DFT results

With HISS, we obtain for MgAuZn2Se4 (No. 121) (+2.4% biaxial strain in the (001) plane) a density of states N(E) averaged over approximately E_F ± 0.2 eV of 0.581 states/eV per atom, a strain energy of 4.873 meV/atom and a ⟨σ_∥⟩ (tension positive) of 1.230 GPa. With PBEsol, we obtain for LaAuSi (No. 194) a density of states N(E) averaged over approximately E_F ± 0.2 eV of 0.548 states/eV per atom, a Hill shear modulus of 44.71 GPa, a modulus of elasticity (Hill average) of 116.3 GPa, a single-crystal elastic constant C11 of 187.6 GPa, a single-crystal elastic constant C12 of 74.18 GPa and a single-crystal elastic constant C13 of 70.59 GPa. With vdW-DF-C09, we obtain for TiZrGe (No. 139) (on the lattice of TiVGe) a density of states N(E) averaged over approximately E_F ± 0.2 eV of 0.454 states/eV per atom. Calculations on η-Ti3N2 (R-3m) with r2SCAN+rVV10 yield a density of states N(E) averaged over approximately E_F ± 0.2 eV of 0.618 states/eV per atom. Calculations on CaMgAu2Sn (No. 119) with TPSS yield a density of states N(E) averaged over approximately E_F ± 0.2 eV of 0.528 states/eV per atom. With LDA, we obtain for TiRh4 (I4/m) a density of states N(E) averaged over approximately E_F ± 0.2 eV of 0.772 states/eV per atom. Calculations on Pt2CuAl2 (P3m1) with HSE12s yield a density of states N(E) averaged over approximately E_F ± 0.2 eV of 0.407 states/eV per atom. With BEEF-vdW, we obtain for SrCuSn (P63/mmc) (on the lattice of SrCuGe) a density of states N(E) averaged over approximately E_F ± 0.2 eV of 0.719 states/eV per atom.